DFT results

Compound & Space group & System & Method & Result & observed \\
\hline
RuCu$_{3}$ & No. 47 & - & TM & E$_{form}$ 0.22 eV atom⁻¹ & - \\
tetragonal Ga$_{2}$MoVZr$_{2}$ & No. 115 & - & GGA-PBEsol & bulk modulus B$_{0}$ 156 GPa & - \\
Ag$_{4}$Al$_{4}$S$_{5}$O$_{3}$ & No. 1 & - & HSE06 & mean nearest-neighbour (NN) distance of sulfur for a coordination number of 2 2.269 angstrom & - \\
Sr6SiGeO2 & Imm2 & at 2 GPa & PET-OMAD-S (machine-learned potential) & V/N 24.0 Å³/atom & - \\
TiSiC$_{2}$ & No. 186 & under 5 GPa pressure & GGA-PBEsol & wavenumber of the lowest-lying optical phonon at the Brillouin zone centre (negative if imaginary) 102.4 cm⁻¹; orientation-averaged phonon thermal conductivity at 300 K 69.30 W/(m·K); 300 K lattice thermal conductivity (LTC) transverse to the c axis 83.29 W/(m·K); c-axis lattice thermal conductivity at 300 K 41.31 W/(m·K); orientation-averaged phonon thermal conductivity at 300 K for isotopically pure material 73.36 W/(m·K) & - \\
SrHg & No. 221 & - & GGA-PBEsol & mass density 7.937 g cm⁻³; mean distance to the closest neighbouring atom 3.396 angstrom; lattice parameter a 3.921 angstrom; mean bond length between the Hg site and its 8 nearest neighbours 3.396 angstrom & a = 3.955 Å (B2) \\
CaAg$_{2}$ & No. 74 & ε$_{biax}$ = +3% in the (010) plane & r²SCAN & longest Ag–neighbour distance in the first coordination sphere 3.495 angstrom; strain component in the direction normal to (010) -2.747 % & - \\
Cs$_{2}$KYCl$_{6}$ & No. 225 & - & r²SCAN & E$_{form}$ -2.49 eV atom⁻¹ & - \\
Ni$_{2}$AgCuIn$_{2}$ & No. 156 & - & HSE06 & V/N 15.2 Å³/atom & - \\
TiCrNiAl & No. 216 & - & PET-OMat-S (machine-learned potential) & E$_{form}$ -0.23 eV atom⁻¹ & - \\
Ga$_{2}$AlP$_{2}$Sb & No. 8 & in the Ga$_{2}$AlP$_{2}$As lattice & GW (G₀W₀@HSE06) & calculated smallest direct gap 1.522 eV & - \\
Ta$_{2}$Cr$_{3}$Mn & No. 166 & - & GGA-PBEsol & V/N 13.2 Å³/atom & - \\
ZnHfN$_{2}$ & No. 166 & - & M06 & calculated smallest direct gap 4.614 eV & - \\
YZrCu & No. 129 & - & r2SCAN+D3(BJ) & DOS near E$_{F}$ (about ±0.2 eV) 0.687 states/eV per atom & - \\
KAsS$_{2}$ & No. 164 & - & revPBE0 & calculated smallest direct gap 3.024 eV; median ħω of optical transitions 4.918 eV & - \\
Ti$_{2}$HfC & No. 194 & - & r²SCAN & phonon resistivity ρ$_{ph}$ perpendicular to c at T = 300 K 33.55 μΩ·cm; ρ$_{ph}$(300 K) along c 75.45 μΩ·cm; EPC constant λ 0.444; electronic mean free path at T = 300 K 4.926 nm & - \\